Simulation summary

rock-salt SrS [Fm-3m], (110) surface, 12.7 Å film; DFT (PBEsol); ionization energy: 4.14 eV
CdZn5O6 [P3m1], Al substituting for Zn (site 2 of 5), 1 in 20; DFT (PBEsol) (remark: doubtful); substitution energy: -3.23 eV
NiSiAs (110) surface [F-43m, cubic], 5.9 Å thick film; DFT-LDA; calculated band gap: 0.00 eV
Sc2ZnO4 [R3m, rhombohedral], neutral V_Sc (5-fold site), pure-element reservoirs, 28-atom supercell; DFT (PBE); formation energy: 11.82 eV
TiNiGe [Pnma], (100) surface, 12.3 Å film; TPSS (remark: doubtful: it includes the strain energy of another functional's geometry); surface energy: 2.51 J/m²
GaTaO4 (gallium tantalate) [Cmc21, orthorhombic]; revPBE; electron effective mass: 0.74 electron masses
β-gallium(III) oxide (100) surface [C2/m, monoclinic], 11.9 Å thick film; HSE06@PBE; ionization energy: 8.33 eV
GeSiO4 (010) surface [Cmmm, orthorhombic], 12.3 Å thick film; DFT (PBEsol); electron affinity: 5.60 eV
Ba6SiGeI4 (010) surface [Fdd2, orthorhombic], 10.7 Å thick film; DFT (PBE); mean distance to the nearest neighbour: 3.323 Å; distance between the film's outermost nuclei: 7.349 Å; shortest distance between two atoms: 3.075 Å
Cr3AlO4Cl4 [Amm2, orthorhombic], nanosheet, 2-layer; DFT-LDA (remark: doubtful); electron affinity: 5.06 eV
In2AlGaP3As [Cm, monoclinic]; r2SCAN meta-GGA; transverse speed of sound in a polycrystal: 3.062 km/s; elastic Debye temperature: 353.9 K
C15 ScIr2; DFT-LDA; density of states within about 0.4 eV of the Fermi level: 0.792 states/eV per atom